LaPdAs (lanthanum palladium arsenide) (P6_3/mmc, #194), cell and coordinates from the r²SCAN meta-GGA; r²SCAN + spin-orbit coupling; ballistic conductance per unit area across the (0001) plane: 0.0249 ×10¹⁵ S/m²; ballistic conductance per unit area across the (10-10) plane: 0.0634 ×10¹⁵ S/m²; ballistic conductance per unit area across the (11-20) plane: 0.0630 ×10¹⁵ S/m²; ballistic conductance per unit area across the (10-11) plane: 0.0588 ×10¹⁵ S/m²
amorphous HfO2 with 6.7 OH per 100 Å² of surface, reaction [C5H13O2Si]* + Hf(NEtMe)4 → NEtMe* + [C5H13O2Si]Hf(NEtMe)3* (Hf(NEtMe)4 = tetrakis(ethylmethylamido)hafnium) at a full inhibitor layer of trimethoxy(propyl)silane (bound by Si(nPr)(OMe)3 + H* → SiC5H13O2* + CH4O; 2.5 per nm²), 1.19 nm² slab cell, gas phase at 10 Pa; transition-state theory on rev-vdW-DF2//r²SCAN+rVV10 (remark: not checked against measurements; from a constrained structure, not a true saddle; one patch of a glass that a learned potential made; with estimated vibrations); Arrhenius parameter Ea for the rate constant from the adsorbed state at 250 °C: 2.78 eV; log10(k/s⁻¹) from the adsorbed state at 250 °C: -17.4; log10 of the fraction of impinging molecules that react at 250 °C: -32.4
Ir(111), with a quarter layer of O in fcc hollows (2×2), surface Ir atom (bonded to 9 Ir, and to Cl of the adsorbate; 1.2 Å below the adsorbate-free surface's top heavy atom; one of 2 alike) beside intact adsorbed TaCl5, coverage 0.98 per nm²; r²SCAN on r²SCAN+rVV10 geometries (remark: at best metastable, as a reacted form is lower; a bond of the surface opens); ground-state Bader charge of Ir: 0.11 e; Bader charge of Ir with the core hole (hole charge included): -0.06 e; spread of the Ir 4f7/2 initial-state shifts across like atoms (highest minus lowest): 0.23 eV
parallel bilayer of H-MoTe2 midway between AbA BcB and AbA CaC stacking, P⊥ = 2 GPa, sites bottom → top, anions uppercase; DFT (LDA) (remark: not checked against measurements); generalised stacking-fault enthalpy measured from the AbA BcB registry: 48.33 meV per unit cell; distance from the top atomic plane of the lower layer to the bottom atomic plane of the upper layer: 3.266 Å
O vacancy near the interface of a-Al2O3 on In2O3(001) in the bixbyite (Ia-3) structure, 0.0 Å inside the bixbyite In2O3 layer, measured from interface 1; HISS (remark: one site in one model; the same calculation in HSE06 missed its lab check); (+2/0) charge-transition level measured from the valence-band top of bixbyite In2O3: 2.91 eV
MgO (magnesium oxide), H_i-H_i, most stable geometry for each charge state; hybrid DFT (HSE06) (remark: not checked against measurements); lowest principal value of the force dipole tensor at defect charge q = 0 (positive when it dilates the crystal): 11.4 eV; middle principal value of the elastic dipole tensor Pij at q = 0 (positive = expands the crystal): 11.4 eV; P1 in the 0 charge state (elastic dipole principal values ordered P1 ≥ P2 ≥ P3, positive for dilatation of the crystal): 18.9 eV
bare β-Si3N4(10-10), surface Si atom (bonded to 3 N, and to C of the adsorbate; 0.5 Å above the adsorbate-free surface's top heavy atom) beside reacted AlMe2Cl (split into CH3Al (on N), CH3 (on Si) and Cl (on Si)), coverage 0.76 per nm²; PBEsol ΔSCF on r²SCAN+rVV10 geometries (remark: its lab check passed, but had no case like this; other products may be lower); Si 2p3/2 XPS peak position on a binding-energy scale zeroed at the adsorbate-free surface's vacuum level and calibrated with one measured line: 107.43 eV; ΔBE(Si 2p3/2) vs. the substrate peak: 0.15 eV
zircon-type HfSiO4, N_O-H_i, charge -1, spin 1/2, about C1 symmetry, nucleus: O with 1 Si at 1.60 Å and 2 Hf at 2.18 to 2.22 Å, 2.18 Å from the atom with the most spin; hybrid DFT (HSE06) (remark: this charge is never the stable one); a_iso(¹⁷O): 7.62 MHz; oxygen-17 anisotropic hyperfine constant b, defined by A∥ = a + 2b: -1.75 MHz; local spin population from Voronoi analysis: 0.044 electrons; s-orbital spin population in the atom's PAW sphere: -0.001 electrons
gas-phase dissociative ionization e⁻ + AlMe2(OAc) → AlMe2⁺ + OAc + 2 e⁻; CCSD(T)//ωB97X-D3(BJ) (remark: not checked against measurements); thermodynamic threshold energy at 0 K: 12.28 eV
SiI4 adsorbed on the Si-terminated TiSi(210) surface (b < c < a); detailed balance with unit sticking on r²SCAN+rVV10//rev-vdW-DF2 (remark: the same calculation in rev-vdW-DF2 missed its lab check on binding energies; an adsorbate has partly split; some starts fell apart, so it may be short-lived); common logarithm of the desorption rate coefficient k_des in s⁻¹ at 200 °C: -11.1; common logarithm of the desorption rate coefficient k_des in s⁻¹ at 300 °C: -6.4; common logarithm of the desorption rate coefficient k_des in s⁻¹ at 400 °C: -3.1
bare Co(0001) slab, bis(ethylcyclopentadienyl)ruthenium adsorbed on a full inhibitor layer of acetylacetone (enol) (bound by Hacac → C5H7O2* + ½ H2; 2.7 per nm²), 1.47 nm² surface unit cell; transition-state theory on optB88-vdW//r²SCAN+rVV10 (remark: not checked against measurements; with estimated vibrations); Arrhenius activation energy of molecular desorption at 250 °C: 0.84 eV; log10 of the rate constant for non-dissociative desorption in s⁻¹ at 150 °C: 8.2; log10 of the rate constant for non-dissociative desorption in s⁻¹ at 250 °C: 10.2; log10 of the rate constant for non-dissociative desorption in s⁻¹ at 350 °C: 11.5
SiH3 adsorbed on the Mo(110) surface precovered with 10.7 × 10^14 O atoms/cm², 1.12 nm² surface supercell; rev-vdW-DF2 (remark: the layer rearranges into a higher form than its reference, and a lower one may exist; an adsorbed state may be short-lived; the layer has a lower arrangement that the search missed); minimum adsorbate–surface Si–Mo distance: 2.51 Å; minimum adsorbate–surface H–Mo distance: 1.91 Å; length of the longest Si-H bond within the adsorbed species: 1.80 Å